Calculated properties

fluorinated monoclinic HfO2 (001) bearing 7.6 bridge-bonded F/nm², then modified by 5.7/nm² substitutions of 2 F for an O, recoil ejection of HfF from the surface, collective outward surface-normal kick of HfF, 2 Hf-O and 5 Hf-F substrate bonds, Hf 1.61 Å below the highest atom, 1.06 nm² cell, 0 K by DFT-r2SCAN (remark: on a coarse k-mesh that may miss the band edges) -> calculated initial band gap of the slab (before the kick) 4.72 eV